DFT results

CsKF2 (space group P4/mmm) by PBE+D3 -> formation energy -2.89 eV atom⁻¹
FeCoP (space group P-62m) by PET-OMat-S (machine-learned potential) -> bulk modulus K 214 GPa
InGaAs2 (space group P3m1), (11-20) surface, 8.3 Å film by r2SCAN -> surface energy 0.49 J/m^2
FePd<sub>4</sub> (space group R-3m), Cr<sub>Fe</sub>, 25% Cr-doped by PBE -> length of lattice vector a 2.773 Å, lattice parameter c 33.44 Å, average nearest-neighbor distance at the 12-coordinate dopant site 2.696 Å